Simulation summary

DFT-HSE06 gives HfNi3Si4 in Pm (-3% biaxial strain in the (010) plane) a density of states within about 0.2 eV of the Fermi energy of 0.299 states/eV per atom.
DFT-r2SCAN gives In2Al3AsBi4 in R3m (on the lattice of In2Al3AsSb4) an elastic stiffness constant C44 of 20.31 GPa, a Hill-averaged Poisson ratio of 0.331, a polycrystalline P-wave velocity of 3.716 km/s, a v_t (polycrystal) of 1.868 km/s and a Debye temperature derived from elastic moduli of 200.0 K.
TASK gives AlIn2GaP3Sb in Pm (+0.8% biaxial strain in the (001) plane) a calculated E_g of 1.38 eV.
AM05 predicts that Pt4NiAg in P4/mmm (no spin) has a density of states within about 0.4 eV of the Fermi energy of 1.342 states/eV per atom.
rev-vdW-DF2 gives Nb2W2S7Te in P3m1 an E_f of -0.94 eV/atom.
MACE-MPA-0 (machine-learned potential) gives Pd7AgCuSn3 in Imm2 a bulk elastic modulus of 124 GPa.
WC predicts that TiFeCoGe in F-43m (on the lattice of CrFeCoGe) has a magnetic moment per atom of 0.25 μB per atom.
DFT-HSE06 predicts that ZnPb4S3Se2 in I4/mmm has an atomic volume of 27.0 Å^3/atom.
PBEsol+DMFT gives Ru3Ni2Co2 in R-3m a calculated E_g of 0.00 eV.
HISS predicts that Na2IrF6 in P-31m (at 5 GPa) has a calculated E_g of 3.23 eV.
DFT-HSE06 predicts that Mn2GeSe4 in I-42m (-1.6% uniaxial strain along [001]) has a calculated E_g of 2.04 eV.
DFT-HSE06 predicts that Mg2TaSe3 in P-3m1 has a density of states within about 0.2 eV of the Fermi energy of 0.256 states/eV per atom.
DFT-HSE06 gives CuAgB2Se4 in I-4 (+1.5% biaxial strain in the (001) plane) an atomic volume of 18.3 Å^3/atom.
DFT-r2SCAN gives SrPtSbAs in P-1 a density of states within about 0.4 eV of the Fermi energy of 0.321 states/eV per atom.
rSCAN predicts that Cu4ZnCdO8 in F-43m has a magnetic moment per atom of 0.57 μB per atom.
DFT-PBEsol gives Ti3TaRu3Co in P4mm (remark: without LO-TO splitting) a top zone-centre optical mode of 355 cm^-1.
optB88-vdW gives VNbO5 in P4/nmm (-0.75% uniaxial strain along [100]) (remark: doubtful) an average electron effective mass of 1.50 m₀.
r2SCAN+rVV10 gives NiRuAl3 in I4mm a calculated E_g of 0.00 eV.
DFT-r2SCAN predicts that Mg2La3Sn in Cmmm (+2.4% uniaxial strain along [010]) has an atomic volume of 31.4 Å^3/atom.
r2SCAN+rVV10 gives TiW2Se4Te2 in P3m1 an E_f of -0.56 eV/atom.
DFT-r2SCAN gives Sr2TaNbN2O4 in I4 an atomic volume of 13.3 Å^3/atom.
DFT-PBEsol gives SrGeH6 in R-3m an elastic stiffness constant C33 of 150.5 GPa, an elastic stiffness constant C44 of 9.57 GPa, a Hill-averaged Poisson ratio of 0.280, a polycrystalline P-wave velocity of 4.619 km/s, a v_t (polycrystal) of 2.553 km/s and a Debye temperature derived from elastic moduli of 393.0 K.
DFT-PBEsol gives NbZr3SnO10 in R3m an atomic volume of 10.9 Å^3/atom.
MACE-MPA-0 (machine-learned potential) gives Nb8Co in I4/mmm an atomic volume of 17.3 Å^3/atom.
PET-OMat-S (machine-learned potential) predicts that Pt3B2 in Imma has an E_f of -0.12 eV/atom.
PET-OMat-S (machine-learned potential) predicts that HfZr3O8 in I-42m (+1.5% biaxial strain in the (100) plane) has an elastic strain energy of 5.594 meV/atom and an average in-plane stress (tensile positive) of 4.974 GPa.
DFT-PBEsol gives Ca2Au2Ga3Al in Cm an E_f of -0.62 eV/atom.
r2SCAN+rVV10 gives Cr2TaNbC4 in P2/m an E_f of -0.34 eV/atom.
DFT-PBEsol predicts that FrCsPtH2 in I4mm has an energy per atom referenced to the P4/mmm atomic arrangement of -0.359 meV/atom.
SevenNet-0 (machine-learned potential) predicts that CuSbF6 in P-3m1 has an atomic volume of 18.0 Å^3/atom.
DFT-HSE06 gives Al2TaC2 in Immm (at 3 GPa) a density of states within about 0.2 eV of the Fermi energy of 0.242 states/eV per atom.
PBEsol+D3(BJ) gives Ca6Cd2N in Fm-3m (-1% biaxial strain in the (111) plane) a density of states within about 0.2 eV of the Fermi energy of 0.837 states/eV per atom.